r2SCAN predicts that monoclinic ZrW₂NbC₄ [C2/m, no. 12] has a N(E) within ~0.2 eV of E_F of 0.246 states/eV per atom.